{"formula": "InAl2NAs2", "sg": "Imm2, #44", "case": "-2.25% equibiaxial strain in (100)", "xc": "PBEsol", "average volume per atom [Å3/atom]": 19.0}
{"formula": "Cd3Mg3S2Se4", "sg": "P3m1", "xc": "HSE06", "average volume per atom [Å3/atom]": 26.4}
{"formula": "Ta2WTi2C5", "sg": "P3m1, #156", "xc": "PET-OMat-S (machine-learned potential)", "remark": "doubtful: the cell is unstable against strain in DFT", "K0 [GPa]": 263}
{"formula": "Ga2SeS", "sg": "R3m, #160", "case": "ε_[1-100] = -1%, uniaxial", "xc": "rVV10", "calculated electronic band gap [eV]": 0.63}
{"formula": "K3RbBeAs2", "sg": "R3m, #160", "xc": "r2SCAN+D3(BJ)-ATM", "average volume per atom [Å3/atom]": 34.6}
{"formula": "Mn8CN", "sg": "Fm-3m, #225", "xc": "OFR2", "average volume per atom [Å3/atom]": 11.4}
{"formula": "SrAuBi", "sg": "P6_3/mmc, #194", "xc": "LDA", "lowest zone-center optical phonon frequency (negative if imaginary) [cm⁻¹]": -40.37}
{"formula": "Ba2IrZnO6", "sg": "Fm-3m, #225", "case": "-1% equibiaxial strain in (001)", "xc": "PET-OMat-S (machine-learned potential)", "remark": "not the ground state; without LO-TO splitting", "highest optical phonon frequency at Γ [cm⁻¹]": 711}
{"formula": "RbNa2H3", "sg": "Immm", "case": "+0.75% uniaxial strain along [001]", "xc": "PBEsol", "remark": "without LO-TO splitting", "highest optical phonon frequency at Γ [cm⁻¹]": 873}
{"formula": "Ti2GaGe3", "sg": "Amm2", "case": "+2.4% biaxial strain in the (001) plane", "xc": "HSE06", "strain energy [meV/atom]": 15.96, "half-trace of the in-plane stress tensor (compression negative) [GPa]": 6.510}
{"formula": "MgZnPb2Br8", "sg": "C2/m", "xc": "LDA", "conduction-band effective mass [m_e]": 0.54}
{"formula": "MoNiAl2", "sg": "Fm-3m, #225", "case": "(001) in-plane biaxial strain of +3%, no out-of-plane cell relaxation", "xc": "PBEsol", "calculated electronic band gap [eV]": 0.00}